DFT results

orthorhombic Ir-Au-Zn compound Ir2AuZn3 (Cmmm) by GGA-PBEsol => density of states within about 0.2 eV of the Fermi level 0.191 states/eV per atom, shear modulus (Hill average) 76.58 GPa, Young's modulus (Hill average) 204.3 GPa, Poisson's ratio (Hill average) 0.334, longitudinal speed of sound in a polycrystal 4.454 km/s, transverse speed of sound in a polycrystal 2.223 km/s
RuRh3 (I4/mmm) by r²SCAN => calculated band gap 0.00 eV
CdS (R3m), +2.25% biaxial strain in the (0001) plane, other dimensions held by DD-RSH-CAM => calculated band gap 2.51 eV [measured: unstrained CdS (wurtzite, P63mc): band gap 2.5 eV (bulk)]
rhombohedral AuCrS2 (gold chromium sulfide) (R-3m), (10-10)-plane biaxial strain: -2% by PBEsol+DMFT => largest lasting moment of a d shell in the paramagnet 3.099 μB, largest instantaneous moment of a d shell 3.309 μB